Q: What does r2SCAN meta-GGA give for Ga3 Rh1 Sr1(100) surface (space group I4mm) (thickness t = 10.8 Å)?
A: The work function is 3.63 eV.

Task: estimate the r2SCAN meta-GGA result for Cu1 Hf1 Rh1 Zn1(110) surface (space group F4̄3m) (thickness t = 10.9 Å).
Answer: work function 4.26 eV

Task: estimate the DFT (PBEsol) result for N1 O1 Zr4(110) surface (space group I4₁md) (thickness t = 10.7 Å).
Answer: work function 3.47 eV

Q: What does DFT (PBEsol) give for a (100) film of Cu3 Pd1 (ca. 7 Å thick, outermost copper exchanged for zinc)?
A: The work function is 4.56 eV.

Task: estimate the HSE12 result for a (110) film of Cr3 W1 (ca. 8 Å thick, outermost chromium exchanged for molybdenum).
Answer: work function 5.22 eV

Task: estimate the BEEF-vdW result for the (110) surface of Rh2Pt3 (space group I4/mmm) (3.9 Å film).
Answer: work function 5.80 eV

Q: What does HISS+SOC give for C3 Nb2 Y2(110) surface (space group C2/m) (thickness t = 9.7 Å)?
A: The work function is 2.33 eV.

Task: estimate the r²SCAN+D3(BJ) result for the (110) surface of Zr3Se (space group I-4) (7.8 Å film).
Answer: work function 3.23 eV

Q: What does DFT (PBEsol) give for Al1 Ga2 Mn3(100) surface (space group Cmmm) (thickness t = 5.7 Å)?
A: The work function is 4.57 eV.

Q: What does HSE06 hybrid DFT give for a (110) film of PtGe2 (about 11 Å thick, with Pd for the outermost Pt) (remark: doubtful)?
A: The work function is 4.67 eV.

Task: estimate the DFT (PBEsol) result for Au1 Sn2(001) surface (space group C2/c) (thickness t = 8.6 Å).
Answer: work function 4.37 eV

Q: What does vdW-DF3-opt1 give for the (010) surface of Y2Rh2In (space group Immm) (5.8 Å film)?
A: The work function is 4.01 eV.

Task: estimate the DFT (PBEsol) result for the (110) surface of Sc4PtIn3 (space group P4/mmm) (6.8 Å film).
Answer: work function 3.91 eV

Q: What does DFT-LDA give for a sheet of Nb1 Se1 Ti1 (space group P4/nmm) (2-layer-thick film)?
A: The work function is 4.54 eV.

Task: estimate the HSE06 hybrid DFT result for a (001) film of Mo2 Ta5 (roughly 14 Å in thickness, a {310} face of the cubic parent, outermost tantalum substituted with vanadium).
Answer: work function 3.77 eV

Q: What does DFT-LDA give for a (100) film of Mg1 Sb1 Zr1 (~11 Å thick, indexed on the ordered crystal's axes, outermost Mg replaced by Cd)?
A: The work function is 4.09 eV.